DFT results

According to PBEsol, Ta-for-Al substitution at the Σ5 (310)[001] symmetric tilt grain boundary in RhAl of CsCl type (one segregated atom for every 0.84 nm² of boundary) (remark: not checked against measurements) has a minimum segregation energy over all sites, relative to a substitutional site in bulk RhAl (negative if bound) of -0.99 eV.